Crystal & System & Functional & Remark & Result \\
\hline
amorphous indium zinc oxide with an atomic In:Zn ratio of 2:1 & In atom (bonded to 5 O; 3.14 Å from the defect) at interstitial H (charge -1; as a hydroxyl; nearest metals Zn at 2.4 Å, In at 2.8 Å, In at 2.9 Å, In at 3.0 Å and In at 3.1 Å) & r2SCAN & not checked against measurements; a learned potential made the glass; metals trap two of the electrons, and in HSE06 such forms are almost never as stable as charge +1; without the cell's charged background, about 0.2 eV higher per unit of positive charge; with the core hole its sign may differ & In 1s binding energy shift in the initial-state approximation, relative to the In mean in the pristine film 0.22 eV; ΔE_B(In 1s, initial state) with respect to the same site in the defect-free cell -0.23 eV \\
amorphous indium gallium oxide with an atomic In:Ga ratio of 3:1 & In atom (bonded to 6 O; 2.56 Å from the defect) at interstitial H (charge -1; as a hydroxyl; nearest metals In at 2.4 Å, Ga at 2.6 Å, In at 2.6 Å, In at 2.7 Å and In at 2.8 Å) & r2SCAN & not checked against measurements; a learned potential made the glass; it may ionize in a larger cell; metals trap two of the electrons, and in HSE06 such forms are almost never as stable as charge +1; without the cell's charged background, about 0.2 eV higher per unit of positive charge; with the core hole its sign may differ & In 1s binding energy shift in the initial-state approximation, relative to the In mean in the pristine film 0.14 eV; ΔE_B(In 1s, initial state) with respect to the same site in the defect-free cell 0.17 eV \\
amorphous indium gallium oxide with an atomic In:Ga ratio of 1:1 & In atom (neighbours O at 2.09, 2.10, 2.13, 2.14, 2.26 and 2.28 Å; nearest metal Ga at 2.99 Å), melt-quench model no. 5, without defects & r2SCAN & not checked against measurements; a learned potential made the glass & In 1s binding energy shift in the initial-state approximation, relative to the In mean in the pristine film -0.80 eV \\
amorphous indium gallium oxide with an atomic In:Ga ratio of 2:1 & In atom (bonded to 5 O; to 6 O without the defect; 2.62 Å from the defect) at an O vacancy holding one H (charge +1; as H on metal; the missing O was bonded to 1 In and 2 Ga; nearest metals Ga at 1.8 Å, Ga at 2.0 Å, In at 2.6 Å, In at 3.3 Å and In at 3.3 Å) & r2SCAN & not checked against measurements; a learned potential made the glass; without the cell's charged background, about 0.2 eV higher per unit of positive charge; with the core hole its sign may differ & In 1s binding energy shift in the initial-state approximation, relative to the In mean in the pristine film 0.37 eV; ΔE_B(In 1s, initial state) with respect to the same site in the defect-free cell 0.01 eV \\
amorphous indium gallium zinc oxide with an atomic ratio of In:Ga:Zn = 2:1:3 & In atom (bonded to 5 O; to 6 O without the defect; 2.04 Å from the defect) at an O vacancy (charge 0; the missing O was bonded to 1 In, 1 Ga and 2 Zn; nearest metals Zn at 1.6 Å, Zn at 1.6 Å, In at 2.0 Å, Ga at 2.3 Å and Zn at 3.3 Å) & r2SCAN & not checked against measurements; a learned potential made the glass; with the core hole its sign may differ & In 1s binding energy shift in the initial-state approximation, relative to the In mean in the pristine film -0.24 eV; ΔE_B(In 1s, initial state) with respect to the same site in the defect-free cell 0.51 eV \\
amorphous In2O3 & In atom (neighbours O at 2.02, 2.05, 2.06 and 2.10 Å; nearest metal In at 3.20 Å; 2.22 Å from the defect) at an O vacancy (charge +2; the missing O was bonded to 3 In; nearest metals In at 2.2 Å, In at 2.4 Å, In at 2.6 Å, In at 3.0 Å and In at 3.4 Å) & r2SCAN & not checked against measurements; a learned potential made the glass; without the cell's charged background, about 0.2 eV higher per unit of positive charge; with the core hole its sign may differ & In 1s binding energy shift in the initial-state approximation, relative to the In mean in the pristine film 0.60 eV; ΔE_B(In 1s, initial state) with respect to the same site in the defect-free cell 0.57 eV \\
amorphous indium zinc oxide with an atomic In:Zn ratio of 5:1 & In atom (bonded to 5 O; 2.63 Å from the defect) at two interstitial H from a split H2 (charge 0; as one H on metal and a hydroxyl; the metals nearest to either H are In at 1.8 Å, Zn at 2.3 Å, In at 2.6 Å, In at 2.8 Å and In at 3.2 Å) & r2SCAN & not checked against measurements; a learned potential made the glass; with the core hole its sign may differ & In 1s binding energy shift in the initial-state approximation, relative to the In mean in the pristine film 0.01 eV; ΔE_B(In 1s, initial state) with respect to the same site in the defect-free cell 0.36 eV \\
amorphous indium gallium oxide with an atomic In:Ga ratio of 1:2 & In atom (with a share of the trapped electrons; neighbours O at 2.13, 2.15, 2.16 and 2.18 Å; nearest metal Ga at 2.55 Å; 2.09 Å from the defect) at an O vacancy (charge 0; the missing O was bonded to 2 In and 1 Ga; nearest metals Ga at 1.4 Å, In at 2.1 Å, In at 2.5 Å, Ga at 2.9 Å and Ga at 3.3 Å) & r2SCAN & not checked against measurements; a learned potential made the glass; with the core hole its sign may differ & In 1s binding energy shift in the initial-state approximation, relative to the In mean in the pristine film -0.41 eV; ΔE_B(In 1s, initial state) with respect to the same site in the defect-free cell 0.04 eV \\